Calculated properties

Q: What does AM05+U give for Ag₃NbS₄ (P4̄3m)?
A: The bulk modulus is 28 GPa.

Q: What does SevenNet-l3i5 (machine-learned potential) give for rhombohedral CsGeCl3 (R3m) (+1.5% uniaxial strain along [1-100])?
A: The mean atomic volume is 35 A^3/atom.

Task: estimate the r²SCAN result for SiSnTi₂ (Pmmm).
Answer: computed Eg 0.0 eV

Q: What does GGA-PBEsol give for HfO₃Zn (R32) (+2.25% uniaxial deformation along [0001])?
A: The mean atomic volume is 12 A^3/atom.